Simulation summary

Within RPBE at r²SCAN's lattice, Ga on As's site next to N on As's site in zinc-blende GaAs in F-43m (charge 0, Cs symmetry, local vibrational mode: the 3rd highest of 3) (remark: the ground state's spin is unsure; another spin is lower in r2SCAN) is found to have a harmonic wavenumber (64-site cell, one k-point) of 434 cm-1.
Within r²SCAN+rVV10, the band of the Si-O stretch of OH bonded to Si (mixed with the bend of OH bonded to Si; motion of the slab's own bonds; 5 modes per cell) at the reacting site before the step O-H* + BCl3 → O-BCl2* + HCl on (101)-oriented alpha-cristobalite SiO2 with 4.9 Q3 Si-OH surface sites per nm² (simulation cell of 1.6 nm²) (remark: such values missed their lab check in r2SCAN+rVV10) is found to have a harmonic wavenumber (intensity-weighted mean) of 915 cm-1 and a harmonic wavenumber with D in place of H of 873 cm-1.
The band of the Ti-Cl stretch of Cl bonded to Ti (mixed with the antisymmetric Hf-O stretch of O bonded to three Hf and Ti; antisymmetric Hf-O stretch of OH bonded to two Hf; one mode per cell) at the reacting site after the step O-H* + TiCl4 → O-TiCl3* + HCl on hydroxylated monoclinic HfO2(-111), with 2.3 terminal OH and 2.3 bridging OH per nm² (1.3 nm² cell) was studied in r²SCAN+rVV10 (remark: such values missed their lab check in r2SCAN+rVV10; the product may have lower forms; less sure, as it couples to atoms that were held), where its harmonic wavenumber equals 435 cm-1 and its harmonic wavenumber with D in place of H equals 433 cm-1.
The band of the C-C stretch of CH bonded to two C and Ru (mixed with the skeletal bend at Ru bonded to two C and 9 Ru; the 4th highest in wavenumber of 5 such; one mode per cell) at the reacting site after the step RuCp2 → Ru(C5H5)* + C5H5* on clean Ru(0001) (simulation cell of 1.0 nm²) was studied in rev-vdW-DF2 (remark: such values missed their lab check in r2SCAN+rVV10; the product may have lower forms), where its harmonic wavenumber equals 975 cm-1.
Within HSE06 at r²SCAN's lattice, a pair made of a substitutional Y impurity at the Hf site and a substitutional P impurity at the Si site (Y_Hf–P_Si) in HfSiO4 in I41/amd (charge 0, C2v symmetry, local vibrational mode: the only one) (remark: its lab check passed, but had no case like this; may lie within the host's longitudinal optical band) is found to have a harmonic wavenumber of 1147 cm-1.
P on N's site next to interstitial Ga in wurtzite GaN in P63mc (charge +3, Cs symmetry, local vibrational mode: the 2nd highest of 3, in a phonon gap) was studied in HSE06 at r²SCAN's lattice (remark: its lab check passed, but had no case like this), where its harmonic wavenumber equals 437 cm-1.
Within PBEsol, the band of the twist of NH2 bonded to Hf and Si (mixed with the wag of NH2 bonded to Hf and Si; rock of CH3 bonded to N; one mode per cell) at the reacting site after the step N-H* + Hf(NMe2)4 → N-Hf(NMe2)3* + HNMe2 on β-Si3N4(10-10) with 4.5 NH2 and 4.5 NH per nm² (1.3 nm² cell) (remark: such values missed their lab check in r2SCAN+rVV10; the product may have lower forms) is found to have a harmonic wavenumber of 1076 cm-1.
A pair made of a F interstitial and substitutional C (F_i–C_Ge) in diamond-cubic Ge in Fd-3m (at the measured lattice, charge +1, Cs symmetry, local vibrational mode: the 2nd highest of 4) was studied in HSE06, where its harmonic wavenumber (64-site cell, one k-point) equals 563 cm-1.
Within rev-vdW-DF2, the band of the antisymmetric deformation of GeH3 bonded to Si (4 modes per cell) at the reacting site after the step Ge2H6(g) → GeH3* + GeH3* (at two neighbouring top atoms (bare Si and bare Si)) on Si(111) covered with hydrogen except at the reacting site (simulation cell of 1.2 nm²) (remark: the product may have lower forms) is found to have a harmonic wavenumber (intensity-weighted mean) of 847 cm-1.
Within r2SCAN, N on P's site next to O on P's site in zinc-blende InP in F-43m (charge -1, C1 but nearly Cs symmetry, local vibrational mode: the highest of 5, mainly a stretch of In-N) is found to have a harmonic wavenumber of 482 cm-1, a harmonic wavenumber (64-site cell, one k-point) of 482 cm-1 and a harmonic wavenumber (¹⁵N in place of ¹⁴N at the defect's N) of 467 cm-1.
The band of the O-H stretch of OH bonded to Ga (one mode per cell) at the reacting site before the step O-H* + O-ZnEt* → (O)2Zn* + C2H6 (earlier: ZnEt2 binds at O-H and loses Et as C2H6) on a-InGaZnO4 with 6.9 surface OH sites per nm² (simulation cell of 1.2 nm²) was studied in r²SCAN+rVV10 (remark: such values missed their lab check in r2SCAN+rVV10; one small patch, and a learned potential made the glass), where its harmonic wavenumber equals 3812 cm-1, its anharmonic wavenumber (Morse estimate) equals 3626 cm-1 and its harmonic wavenumber with D in place of H equals 2775 cm-1.
A pair made of a H interstitial and a substitutional Al impurity at the La site (H_i–Al_La) in hexagonal La2O3 (charge -1, Cs symmetry, local vibrational mode: the 4th highest of 7, mainly a stretch of O-Al) was studied in r2SCAN (remark: its lab check passed, but had no case like this), where its harmonic wavenumber equals 690 cm-1 and its harmonic wavenumber (¹⁸O in place of ¹⁶O at an O 1.78 Å from the defect's Al) equals 678 cm-1.